formula & space group & system & method & remark & result \\
\hline
β-Si3N4 & P63/m & interstitial Pt, net spin 1 μB at charge +1 and 0 μB at charge 0 & HSE06 hybrid DFT & such energies were too low in their lab check & vertical emission energy if radiative (electron capture at charge +1) 2.51 eV; vertical photoionization energy (electron release from charge 0) 5.00 eV; vertical emission energy if radiative (hole capture at charge 0) 0.76 eV; vertical photoionization energy (hole release from charge +1) 3.26 eV \\
a-HfO2/a-Al2O3 interface with a nearby oxygen vacancy & - & 1.9 Å deep in the a-Al2O3 layer measured from interface 2, bonded to 3 Al and 1 Hf & HSE06 hybrid DFT & one site in one model; a nearby site is lower; a lower state of another sort isn't counted; not converged with the cell's size; a lower structure may be missing; this method missed its lab check & transition level above valence band of amorphous HfO2 (+2/0) 3.78 eV; transition level below conduction band of amorphous HfO2 (+2/0) 1.78 eV; transition level above valence band of amorphous Al2O3 (+2/0) 3.61 eV; transition level below conduction band of amorphous Al2O3 (+2/0) 1.83 eV \\
isolated neutral Ti–Ni atom pair & - & lowest electronic state found, unrestricted calculation & scalar-relativistic LDA & unlike r2SCAN's & net number of unpaired spins (0.2 Å apart) 2 \\
low-density a-InGaZnO4 model with ρ = 5.53 g·cm⁻³ & - & O atom (bonded to 2 In, 1 Ga and 1 Zn at 1.84 to 2.45 Å), no defects, quench #5 & r2SCAN meta-GGA & such values missed their lab check; a learned potential made the glass & quadrupole coupling C_Q of ¹⁷O 3.48 MHz; field-gradient asymmetry η 0.80 \\
gaseous AlMe(NH3) & - & name: ammine(methyl)aluminium & PBE0-D3(BJ)//ωB97X-D3(BJ) & not checked against measurements & vertical ionization energy 6.44 eV; adiabatic ionization energy 6.14 eV \\
a-InGaZnO (In:Ga:Zn = 4:2:3) & - & O atom (bonded to 1 In, 1 Ga and 1 Zn at 1.84 to 2.22 Å), no defects, quench #1 & HSE06 on r2SCAN geometries & such values missed their lab check; a learned potential made the glass & quadrupole coupling C_Q of ¹⁷O 6.04 MHz \\
hydrogen-passivated (2×1) reconstruction of the silicon (001) surface, outside the reaction site & - & reaction Si2H6(g) → SiH3* + SiH3* (dissociative adsorption) at neighbouring atoms of two dimers in one row (bare Si and bare Si), 2.36 nm² supercell & r2SCAN+rVV10 & - & zero-point correction to the activation barrier (from the adsorbed state) -0.01 eV; zero-point correction to the transition-state energy (relative to the separated reactants) 0.01 eV; zero-point correction to the adsorption energy before reaction 0.02 eV; zero-point correction to the reaction energy (from the separated reactants to the product) 0.05 eV \\
monoclinic HfO2 & - & rhenium dopant on a hafnium site, M_tot = 1 μ_B at q = -2, M_tot = 0 μ_B at q = -3, metastable state at q = -2 & HISS & one charge is never the lowest (negative U); such values missed their lab check & relaxation energy (charge -2, from the geometry of charge -3) 0.98 eV; Huang Rhys factor (charge -2, from the geometry of charge -3) 29; effective phonon energy (charge -2, along the -2/-3 configuration coordinate) 27 meV; relaxation energy (charge -3, from the geometry of charge -2) 0.98 eV; Huang Rhys factor (charge -3, from the geometry of charge -2) 27; effective phonon energy (charge -3, along the -2/-3 configuration coordinate) 30 meV \\
dissociation of adsorbed BH into adsorbed B and H on Mo(110) with 10.7 preadsorbed F atoms per nm² & - & supercell area of 1.12 nm² & harmonic transition-state theory on rev-vdW-DF2 & this method missed its lab check on clean surfaces' barriers; the layer has a lower arrangement that the search missed; the barrier may be too high, as the path starts above the reactants' lowest state & log10 of the backward rate constant in s⁻¹ (300 °C, per site at unit coverages) 9.0 \\
a-InGaZnO (In:Ga:Zn = 1:3:6) & - & O atom (of a hydroxyl; neighbours Zn at 1.96 Å (which has 4 O), Zn at 1.96 Å (5 O); H at 0.974 Å; 0.97 Å from the defect) at interstitial H (charge -1; as a hydroxyl; nearest metals Zn at 2.4 Å, Zn at 2.4 Å, Zn at 2.6 Å, Zn at 2.7 Å and In at 2.7 Å) & r2SCAN meta-GGA & not checked against measurements; a learned potential made the glass; it may ionize in a larger cell; metals trap two of the electrons, and in HSE06 such forms are almost never as stable as charge +1; without the cell's charged background, about 0.2 eV higher per unit of positive charge; with the core hole its sign may differ & initial-state O 1s binding-energy shift (relative to its element's mean in the defect-free film) 0.18 eV; initial-state O 1s binding-energy shift (relative to the same atom without the defect) 0.86 eV \\
O-precovered Ru(0001) (0.25 ML, hcp sites, 2×2) & - & F atom (in C4F5; bonded to C; F-C 1.39 Å; one of 3 alike) of reacted hexafluorobutadiene (split into F (on Ru) and C4F5 (on O and Ru)), coverage 0.99 × 10¹⁴ cm⁻² & RPBE ΔSCF on r2SCAN+rVV10 geometries & its lab check passed, but had no case like this; other products may be lower & core-level F 1s binding energy (from the Fermi level, calibrated to one measured line) 685.24 eV \\
gas-phase electron-impact dissociative ionization e + GeClBr2 → GeClBr⁺ + Br + 2e & - & - & r2SCAN-D4//ωB97X-D3(BJ) & not checked against measurements & thermochemical threshold energy at 0 K 11.39 eV \\